DFT results

PET-MAD-S 1.6 (machine-learned potential) gives PtS (space group P42/m) (-1.5% uniaxial strain along [110]) a strain energy per atom of 1.752 meV per atom and a longitudinal stress in uniaxial tension (+) or compression (−) of -2.117 GPa.
DFT-HSE06 gives MoIr (space group P-6m2) a lowest zone-center optical phonon frequency (negative if imaginary) of 166.0 cm^-1.
DFT (LDA) predicts that NiAs-type IrSb ([1-100] axis strained uniaxially by +3.6%) has a lowest zone-center optical phonon frequency (negative if imaginary) of 27.50 cm^-1.
PET-OMat-S (machine-learned potential) gives InGa2Sb3 (space group C2221) a polycrystalline shear modulus in the Voigt-Reuss-Hill approximation of 23.01 GPa, an aggregate Young's modulus Y (VRH) of 58.10 GPa, a Hill-averaged Poisson ratio of 0.262, a HV (empirical estimate) of 3.474 GPa, a longitudinal wave velocity of the polycrystalline aggregate of 3.655 km s⁻¹ and a transverse elastic wave velocity in the polycrystal of 2.075 km s⁻¹.